Sn2CuSb in R3m by BEEF-vdW (remark: doubtful) -> average electron speed at the Fermi level 8.339 10⁵ m/s
L12 Pd3Ti, -0.75% equibiaxial strain in (111) by r²SCAN -> average electron speed at the Fermi level 2.298 10⁵ m/s, strain energy 2.102 meV/atom, average in-plane normal stress (+ tensile, − compressive) -3.118 GPa
Al2InZr in P4/mmm by LDA (remark: doubtful) -> average electron speed at the Fermi level 6.179 10⁵ m/s
NiMoTi2 in P4/mmm by HSE (remark: doubtful) -> average electron speed at the Fermi level 4.139 10⁵ m/s
Au2HfSr in P4/mmm by GGA-PBEsol (remark: doubtful) -> average electron speed at the Fermi level 3.716 10⁵ m/s
NiAs-type titanium monoselenide, +1% equibiaxial strain in (11-20) by HISS (remark: doubtful) -> average electron speed at the Fermi level 3.421 10⁵ m/s
ZnMoNb2 in P4/mmm, -1.5% uniaxial deformation along [110] by HSE (remark: doubtful) -> average electron speed at the Fermi level 5.186 10⁵ m/s
HfAuMg2 in F-43m by LDA (remark: doubtful) -> average electron speed at the Fermi level 4.871 10⁵ m/s
NiRhRu2 in P2/m by r²SCAN -> average electron speed at the Fermi level 3.679 10⁵ m/s, unscreened plasma energy averaged over polarisation directions 7.503 eV, ρ × λ (directional average) 4.617 10⁻¹⁶ Ω m²
Rh (rhodium) in P6_3/mmc by r²SCAN (remark: doubtful) -> average electron speed at the Fermi level 4.158 10⁵ m/s
InNb3 in Cmmm by MS-B86bl (remark: doubtful) -> average electron speed at the Fermi level 4.305 10⁵ m/s
WMoAl2 in Pm by r²SCAN (remark: doubtful) -> average electron speed at the Fermi level 5.191 10⁵ m/s
PbRu in Pm-3m by WC -> average electron speed at the Fermi level 5.092 10⁵ m/s
GaAgAu2 in I4/mmm, fixed Pt2AgGa cell by HSE03+SOC (remark: doubtful) -> average electron speed at the Fermi level 14.12 10⁵ m/s
SnInCuMg in P3m1 by GGA-PBEsol (remark: doubtful) -> average electron speed at the Fermi level 9.307 10⁵ m/s
Sn2YIn in P4/mmm by vdW-DF (remark: doubtful) -> average electron speed at the Fermi level 6.790 10⁵ m/s
Sc2TeS in R3m, -1% equibiaxial strain in (11-20) by GGA-PBEsol -> average electron speed at the Fermi level 2.905 10⁵ m/s, strain energy 2.367 meV/atom, average in-plane normal stress (+ tensile, − compressive) -1.888 GPa
CdAg in I41/amd by LDA (remark: doubtful) -> average electron speed at the Fermi level 13.09 10⁵ m/s
SrYGa2 in Amm2 by SCAN+rVV10 -> average electron speed at the Fermi level 2.947 10⁵ m/s
In2AuAg in P4/mmm, under an applied pressure of 10 GPa by r²SCAN-L (remark: doubtful) -> average electron speed at the Fermi level 10.37 10⁵ m/s
AlRe2 in I4/mmm by MS0 (remark: doubtful) -> average electron speed at the Fermi level 4.939 10⁵ m/s
ZnNiPtTi in I-4m2, -0.75% uniaxial deformation along [100] by vdW-DF-cx -> average electron speed at the Fermi level 1.717 10⁵ m/s, strain energy 0.145 meV/atom, tension-positive uniaxial stress -0.490 GPa
ZnYMgCa in P4mm by SOGGA -> average electron speed at the Fermi level 2.937 10⁵ m/s
InAuNiPd in Pmmm, -3% equibiaxial strain in (001) by OFR2 (remark: doubtful) -> average electron speed at the Fermi level 4.322 10⁵ m/s
PdAuCa2 in Fm-3m by GGA-PBEsol (remark: doubtful) -> average electron speed at the Fermi level 6.876 10⁵ m/s
Lu2PdAg in P4/mmm, on the lattice of Y2PdAg by MS1 (remark: doubtful) -> average electron speed at the Fermi level 5.845 10⁵ m/s
AuB in P4/nmm, fixed IrB cell by PBEsol+SOC (remark: doubtful) -> average electron speed at the Fermi level 5.759 10⁵ m/s
PdAg3 in I4/mmm by HISS (remark: doubtful) -> average electron speed at the Fermi level 13.70 10⁵ m/s
AuTi3 in I4/mmm by OFR2 (remark: doubtful) -> average electron speed at the Fermi level 1.835 10⁵ m/s
CdPd3 in Pm-3m by rev-vdW-DF2 (remark: doubtful) -> average electron speed at the Fermi level 3.277 10⁵ m/s
SrAgLaIn in P4mm, on the lattice of SrMgLaIn by HSE (remark: doubtful) -> average electron speed at the Fermi level 3.470 10⁵ m/s
GaCuNi2 in P4/mmm by r²SCAN+SOC (remark: doubtful) -> average electron speed at the Fermi level 3.960 10⁵ m/s